First-principles data

Task: estimate the a mean-field microkinetic model on rev-vdW-DF2 (worse than guessing on published processes) result for two-step (AB) thermal ALD of Mo on single-crystal Mo(110), A = MoOF4, B = H2O (doses: 10 Pa for 2 s then 100 Pa for 10 s, with 5 s purges) (remark: this model missed its lab check; saturation is unsure, as dense layers rebuild the surface; no growth of Mo, with solid MoO2 favoured; that may be false, as this functional puts deposition too far uphill).
Answer: net Mo gain per ALD cycle at a substrate temperature of 100 °C 0.00 atoms/nm², net Mo gain per ALD cycle at a substrate temperature of 200 °C 0.00 atoms/nm², net Mo gain per ALD cycle at a substrate temperature of 300 °C 0.00 atoms/nm² and net Mo gain per ALD cycle at a substrate temperature of 400 °C 0.00 atoms/nm²

Task: estimate the a mean-field microkinetic model on r2SCAN+rVV10//rev-vdW-DF2 (worse than guessing on published processes) result for Mo3Si growth on the Si-terminated Mo3Si(110) surface by thermal ALD with sequential pulses of Mo(N(CH3)2)4, Si2Cl6 and finally H2 (doses: 10 Pa for 2 s then 100 Pa for 10 s then 100 Pa for 10 s, with 5 s purges) (remark: this model missed its lab check; growth from the precursor alone may be false; the model has no sink for the precursor's carbon, so any that stays limits growth; saturation is unsure, as dense layers rebuild the surface; no growth of Mo3Si, with solid C favoured; that may be false, as this functional puts deposition too far uphill; not yet steady).
Answer: net Mo gain per ALD cycle at a substrate temperature of 100 °C 0.13 atoms/nm² and net Si gain per ALD cycle at a substrate temperature of 100 °C 0.23 atoms/nm²

Q: What does a mean-field microkinetic model on rev-vdW-DF2 (worse than guessing on published processes) give for MoO2Cl2/SiH3N(CH3)2 thermal ALD of MoSi2 (MoO2Cl2 dosed first) on Si-terminated t-MoSi2(112) (t = tetragonal) (doses: 10 Pa for 2 s then 100 Pa for 10 s, with 5 s purges) (remark: this model missed its lab check; some by-products' volatility is assumed; saturation is unsure, as dense layers rebuild the surface; no growth of MoSi2, with solid SiO2 favoured; that may be false, as this functional puts deposition too far uphill)?
A: The net Mo gain per ALD cycle at a substrate temperature of 100 °C is 0.00 atoms/nm², the net Si gain per ALD cycle at a substrate temperature of 100 °C is 0.00 atoms/nm², the net Mo gain per ALD cycle at a substrate temperature of 300 °C is 0.00 atoms/nm², the net Si gain per ALD cycle at a substrate temperature of 300 °C is 0.00 atoms/nm², the net Mo gain per ALD cycle at a substrate temperature of 400 °C is 0.00 atoms/nm² and the net Si gain per ALD cycle at a substrate temperature of 400 °C is 0.00 atoms/nm².